Relaxed structures from a DFT study of the etch step (*O)Si(OH)3 + HCOOH(g) → *OH + Si(OCHO)(OH)3(g) (HCOOH breaking the last Si-O back bond; once the site has reacted with 2 H2O) on α-cristobalite SiO2(101) with 4.9 single silanols per nm²

They can include metastable forms, forms that only their symmetry keeps from distorting, and reference structures, such as a clean host or a free molecule. Many lattices were held, and may come from another functional. Learned potentials proposed many of the starting structures, and made any amorphous part.

A slab (18 H, 63 O and 31 Si atoms), relaxed in r2SCAN+rVV10 with the first 40 atoms held:
112
Lattice="12.8567 0 0 -2.0524 12.6918 0 0 0 25" pbc="T T F"
H 7.08 2.814 6
H 3.353 5.987 6
H -0.375 9.16 6
H 8.755 12.333 6
H 1.73 0.184 6.474
H 10.859 3.357 6.474
H 7.132 6.53 6.474
H 3.405 9.703 6.474
O 5.86 1.102 7.332
O 2.133 4.275 7.332
O 11.262 7.448 7.332
O 7.535 10.621 7.332
Si 6.589 2.542 7.355
Si 2.862 5.715 7.355
Si -0.866 8.888 7.355
Si 8.264 12.061 7.355
Si 2.254 0.295 7.843
O 9.267 0.518 7.774
Si 11.383 3.467 7.843
O 5.539 3.691 7.774
Si 7.656 6.64 7.843
O 1.812 6.864 7.774
Si 3.929 9.813 7.843
O 10.941 10.037 7.774
O 0 2.816 7.898
O 9.129 5.989 7.898
O 5.402 9.162 7.898
O 1.675 12.335 7.898
Si 5.232 0.017 8.345
O 2.383 1.84 8.29
Si 1.505 3.19 8.345
O 11.512 5.013 8.29
Si 10.634 6.363 8.345
O 7.785 8.186 8.29
Si 6.907 9.536 8.345
O 4.058 11.358 8.29
O 7.806 2.577 8.414
O 4.078 5.75 8.414
O 0.351 8.923 8.414
O 9.481 12.096 8.414
Si 9.11 1.723 8.849
O 10.408 2.68 8.863
Si 5.378 4.893 8.852
O 6.679 5.849 8.863
Si 1.649 8.064 8.854
O 2.952 9.026 8.867
Si 10.778 11.237 8.854
O -0.772 12.188 8.863
O 1.511 3.849 9.814
O 10.65 7.016 9.819
O 6.918 10.153 9.833
O 5.302 0.583 9.869
O 8.93 1.143 10.341
O 5.186 4.298 10.339
O 1.444 7.489 10.346
O 10.558 10.664 10.345
H 4.845 11.586 10.842
O 0.023 2.208 11.224
Si 0.808 3.626 11.245
O 9.103 5.418 11.215
Si 9.942 6.805 11.248
Si 4.495 0.48 11.278
O 5.466 8.493 11.287
Si 6.249 9.908 11.282
O 1.676 11.743 11.281
O 3.432 1.703 11.408
O -0.207 4.844 11.551
O 8.953 8.041 11.562
O 5.254 11.161 11.607
Si 9.381 1.433 11.877
Si 5.63 4.507 11.884
Si 1.897 7.716 11.887
Si 11.024 10.896 11.881
O 7.107 3.91 12.146
O 3.361 7.093 12.135
O -0.371 10.261 12.113
O 10.835 0.792 12.162
O 9.525 3.008 12.19
O 2.015 9.29 12.234
O -1.699 12.468 12.224
O 5.729 6.067 12.265
Si 12.39 1.16 12.371
O 1.96 3.666 12.383
Si 8.645 4.351 12.354
O 11.085 6.797 12.393
Si 4.908 7.451 12.411
O 7.379 9.97 12.428
Si 1.166 10.657 12.378
O 5.46 0.572 12.571
H 6.375 0.904 12.588
H 5.981 12.532 12.606
Si 3.265 2.745 12.654
Si -0.439 5.94 12.727
O 8.238 0.772 12.824
O 4.567 3.696 12.795
O 0.824 6.947 12.825
Si 8.717 9.117 12.757
O 9.965 10.143 12.843
O -0.198 1.836 13.828
O 8.884 5.029 13.817
O 5.075 8.081 13.891
O 1.322 11.296 13.869
O 2.897 1.948 14.026
H 0.72 1.781 14.139
O -0.781 5.19 14.131
H 3.372 1.129 14.21
H 9.789 4.968 14.159
H 5.971 8.211 14.226
O 8.409 8.354 14.156
H 2.205 11.253 14.249
H -0.384 4.324 14.288
H 8.737 7.453 14.267

A slab (18 H, 63 O and 31 Si atoms), relaxed in r2SCAN+rVV10 with the first 40 atoms held:
112
Lattice="12.8567 0 0 -2.0524 12.6918 0 0 0 25" pbc="T T F"
H 7.08 2.814 6
H 3.353 5.987 6
H -0.375 9.16 6
H 8.755 12.333 6
H 1.73 0.184 6.474
H 10.859 3.357 6.474
H 7.132 6.53 6.474
H 3.405 9.703 6.474
O 5.86 1.102 7.332
O 2.133 4.275 7.332
O 11.262 7.448 7.332
O 7.535 10.621 7.332
Si 6.589 2.542 7.355
Si 2.862 5.715 7.355
Si -0.866 8.888 7.355
Si 8.264 12.061 7.355
Si 2.254 0.295 7.843
O 9.267 0.518 7.774
Si 11.383 3.467 7.843
O 5.539 3.691 7.774
Si 7.656 6.64 7.843
O 1.812 6.864 7.774
Si 3.929 9.813 7.843
O 10.941 10.037 7.774
O 0 2.816 7.898
O 9.129 5.989 7.898
O 5.402 9.162 7.898
O 1.675 12.335 7.898
Si 5.232 0.017 8.345
O 2.383 1.84 8.29
Si 1.505 3.19 8.345
O 11.512 5.013 8.29
Si 10.634 6.363 8.345
O 7.785 8.186 8.29
Si 6.907 9.536 8.345
O 4.058 11.358 8.29
O 7.806 2.577 8.414
O 4.078 5.75 8.414
O 0.351 8.923 8.414
O 9.481 12.096 8.414
Si 9.109 1.722 8.846
Si 5.38 4.893 8.849
Si 10.775 11.238 8.848
O 10.408 2.679 8.863
O 6.68 5.849 8.866
Si 1.65 8.066 8.857
O 2.956 9.02 8.868
O -0.771 12.185 8.868
O 5.275 0.624 9.846
O 1.532 3.811 9.835
O 10.669 6.998 9.825
O 6.906 10.155 9.838
O 8.932 1.143 10.336
O 5.193 4.297 10.339
O 10.511 10.668 10.334
O 1.451 7.505 10.359
O 0.088 2.103 11.226
O 9.205 5.304 11.203
Si 4.57 0.432 11.286
Si 0.854 3.531 11.269
Si 9.992 6.721 11.257
O 5.524 8.405 11.264
Si 6.273 9.839 11.285
O 1.794 11.671 11.322
O 3.446 1.597 11.482
O -0.169 4.734 11.605
O 8.965 7.916 11.599
O 5.227 11.036 11.663
Si 11.059 10.812 11.848
Si 9.417 1.35 11.866
Si 5.678 4.463 11.874
Si 1.927 7.679 11.901
O -0.324 10.167 11.927
O 10.876 0.69 12.086
O 7.157 3.857 12.103
O 3.398 7.049 12.104
H 4.422 10.796 12.136
O 9.561 2.91 12.264
O 5.771 6.009 12.309
O 2.042 9.238 12.329
O -1.649 12.369 12.284
Si 12.419 1.058 12.357
O 1.991 3.537 12.428
Si 8.697 4.271 12.352
O 11.144 6.726 12.392
Si 4.944 7.391 12.402
O 7.455 9.913 12.383
Si 1.169 10.601 12.375
O 5.566 0.579 12.547
H 6.513 0.811 12.515
H 6.034 12.411 12.556
Si 3.336 2.677 12.689
Si -0.39 5.865 12.748
O 8.305 0.639 12.811
O 4.627 3.643 12.792
O 0.879 6.864 12.828
Si 8.762 9.036 12.754
O 10.046 10.02 12.829
O -0.248 1.753 13.823
O 8.897 4.982 13.807
O 5.091 8.071 13.863
O 1.221 11.194 13.88
H 1.037 12.132 13.999
O 3.101 1.9 14.113
H 0.609 1.626 14.247
H 9.793 4.925 14.172
O -0.734 5.146 14.169
H 5.982 8.196 14.214
O 8.428 8.318 14.172
H -0.364 4.268 14.318
H 8.721 7.406 14.288
H 3.888 1.783 14.655

A slab (18 H, 63 O and 31 Si atoms), relaxed in r2SCAN+rVV10 with the first 40 atoms held:
112
Lattice="12.8567 0 0 -2.0524 12.6918 0 0 0 25" pbc="T T F"
H 7.08 2.814 6
H 3.353 5.987 6
H -0.375 9.16 6
H 8.755 12.333 6
H 1.73 0.184 6.474
H 10.859 3.357 6.474
H 7.132 6.53 6.474
H 3.405 9.703 6.474
O 5.86 1.102 7.332
O 2.133 4.275 7.332
O 11.262 7.448 7.332
O 7.535 10.621 7.332
Si 6.589 2.542 7.355
Si 2.862 5.715 7.355
Si -0.866 8.888 7.355
Si 8.264 12.061 7.355
Si 2.254 0.294 7.843
O 9.266 0.518 7.774
Si 11.383 3.467 7.843
O 5.539 3.691 7.774
Si 7.656 6.64 7.843
O 1.812 6.864 7.774
Si 3.929 9.813 7.843
O 10.942 10.037 7.774
O 0 2.816 7.898
O 9.129 5.989 7.898
O 5.402 9.162 7.898
O 1.675 12.335 7.898
Si 5.232 0.017 8.345
O 2.383 1.84 8.29
Si 1.505 3.19 8.345
O 11.512 5.013 8.29
Si 10.634 6.363 8.345
O 7.785 8.186 8.29
Si 6.907 9.536 8.345
O 4.058 11.358 8.29
O 7.806 2.577 8.414
O 4.078 5.75 8.414
O 0.351 8.923 8.414
O 9.48 12.096 8.414
Si 9.109 1.723 8.841
Si 10.777 11.237 8.847
O 10.409 2.679 8.867
Si 5.379 4.892 8.852
O 6.681 5.846 8.865
Si 1.652 8.067 8.854
O 2.955 9.02 8.867
O -0.774 12.19 8.867
O 5.268 0.63 9.845
O 1.519 3.847 9.818
O 10.659 7.016 9.82
O 6.919 10.155 9.832
O 8.949 1.144 10.347
O 5.197 4.293 10.341
O 10.538 10.656 10.332
O 1.45 7.506 10.357
O 0.054 2.203 11.246
O 9.105 5.437 11.224
Si 4.528 0.483 11.273
Si 0.837 3.624 11.256
Si 9.954 6.819 11.25
O 5.52 8.453 11.275
Si 6.218 9.917 11.273
O 1.7 11.753 11.327
O 3.43 1.681 11.432
O -0.189 4.832 11.566
O 8.974 8.056 11.569
O 5.086 11.018 11.59
Si 9.462 1.449 11.844
Si 5.649 4.49 11.885
Si 1.919 7.714 11.895
Si 11.051 10.871 11.85
H 5.409 11.86 11.941
O -0.349 10.211 12.029
O 9.577 3.024 12.149
O 7.132 3.888 12.144
O 3.384 7.09 12.131
O 10.884 0.797 12.215
O -1.651 12.443 12.196
Si 8.665 4.35 12.344
O 5.747 6.045 12.279
O 2.018 9.275 12.303
Si 12.459 1.137 12.386
O 1.983 3.659 12.4
O 11.101 6.794 12.394
Si 4.937 7.439 12.404
O 7.402 10.024 12.384
Si 1.173 10.647 12.376
O 5.509 0.66 12.545
H 6.449 0.887 12.499
Si 3.288 2.73 12.666
Si -0.422 5.94 12.727
Si 8.718 9.157 12.733
O 8.302 0.714 12.756
O 4.591 3.681 12.802
O 0.85 6.932 12.833
O 9.996 10.148 12.844
H 8.54 0.457 13.652
O 8.911 4.974 13.828
O 1.29 11.341 13.849
O -0.111 1.768 13.857
O 5.106 8.067 13.887
O 2.929 1.938 14.049
H 0.822 1.755 14.13
H 9.834 4.971 14.127
O -0.78 5.207 14.14
O 8.375 8.42 14.145
H 3.406 1.114 14.212
H 6.007 8.243 14.188
H 8.749 7.546 14.302
H -0.315 4.389 14.351
H 1.349 10.755 14.607
